Calculated properties

We ran LAK on r2SCAN geometries on an O atom (bonded to 3 Ga; 2.47 Å from the defect) at an O vacancy with two H 2.7 and 4.2 Å away (charge +2; as one H on metal and a hydroxyl; the missing O was bonded to 3 Ga; the metals nearest to the vacant site are Ga at 2.0 Å, Ga at 2.1 Å, Ga at 2.4 Å, Ga at 2.8 Å and Ga at 3.4 Å) in gallium zinc oxide (amorphous, 5 Ga per 1 Zn) (remark: such values missed their lab check; a learned potential made the glass) and found that its quadrupole coupling C_Q of ¹⁷O is 5.13 MHz.

We ran LAK on r2SCAN geometries on an O atom (bonded to 2 In and 2 Zn; 3.89 Å from the defect) at interstitial H (charge -1; as H on metal; nearest metals Zn at 1.7 Å, Zn at 1.7 Å, Zn at 2.1 Å, Zn at 2.6 Å and In at 3.1 Å) in indium zinc oxide (amorphous, 1 In per 5 Zn) (remark: such values missed their lab check; a learned potential made the glass; usually not the lowest form at this charge) and found that its quadrupole coupling C_Q of ¹⁷O is -3.13 MHz.

We ran HSE06 on r2SCAN geometries on an O atom (bonded to 1 In, 1 Ga and 1 Zn at 1.81 to 2.11 Å) in amorphous InGaZnO_x (In/Ga/Zn molar ratio 2/1/2) (defect-free, quenched sample 6) (remark: such values missed their lab check; a learned potential made the glass) and found that its quadrupole coupling C_Q of ¹⁷O is 4.95 MHz.

When one impact of a neutral 25 eV Ar atom on bare monoclinic HfO2(-111) (incident at 30° from the normal, on a line that passes 1.97 Å from O 1.0 Å below the top and 0.48 Å from Hf 1.5 Å below the top, slab at 0 K, depths below the host's highest atom, negative above it) is calculated with r2SCAN molecular dynamics (remark: one trajectory, not a mean), the kinetic energy of the projectile (at 37.4 fs) is 4.97 eV, the kinetic energy of the projectile (at 41.6 fs) is 6.65 eV, the kinetic energy of the projectile (at 59.2 fs) is 13.35 eV, the kinetic energy of the projectile (at 67.3 fs) is 13.39 eV, the kinetic energy of the projectile (at 75.4 fs) is 13.36 eV and the kinetic energy of the projectile (at 91.6 fs) is 13.34 eV.

We ran harmonic transition-state theory on optB88-vdW//rev-vdW-DF2 on the reaction SiH3CH3* → SiH2CH3* + H* on Ni/Si-terminated NiSi(111) precovered with 0.6 iPr-dad per nm² (1.54 nm² cell, iPr-dad: 1,4-diisopropyl-1,4-diazabutadiene) (remark: the same calculation in rev-vdW-DF2 missed its lab check on clean surfaces' barriers; the saddle is mainly another motion than the bond's breaking) and found that its log10 of the backward rate constant in s⁻¹ (300 °C, per site at unit coverages) is -0.2 and its log10 of the reaction probability per collision from the gas (300 °C, if the layer doesn't block it) is -1.9.

We ran B3LYP-D4/C-PCM on the TS1 structure for attack of HCl on InCl2(H2O)-NHIn(OH)2(H2O) (a molecular model of InN) leading to In–N cleavage in water (3 further explicit waters, etchant at 1 mol/L, its parts already together, a path on which the metal first binds the new group; at this point: In-Cl forms) and found that its In-N distance (bond to the leaving group) is 2.198 Å, its magnitude of the imaginary frequency is 58 cm-1, its In-Cl distance (forming bond) is 3.191 Å and its angle between the forming bond and the bond to the leaving group is 76 degrees.

When H_i point defect near the interface of a-La2O3 on a-SiO2 (2.8 Å into the amorphous La2O3 from interface 1, bonded to 1 La + 1 O at charge +1, bonded to 4 La at charge -1) is calculated with HISS (remark: one site in one model; not converged with the cell's size; its depth differs with its charge; the same calculation in HSE06 missed its lab check), the transition level above valence band of amorphous La2O3 (+1/-1) is 3.75 eV.

When a surface W atom (bonded to H and 10 W, and to 2 C of the adsorbate; 0.1 Å above the adsorbate-free surface's top heavy atom) beside reacted SiH2(NEt2)2 (split into C8H21N2Si (on W) and H (on W)) on W(110) (clean surface) (coverage 0.67 per nm²) is calculated with r2SCAN on r2SCAN+rVV10 geometries (remark: other products may be lower), the Bader charge of W (ground state) is 0.21 e and the Bader charge of W (with the core hole, counting its charge) is -0.36 e.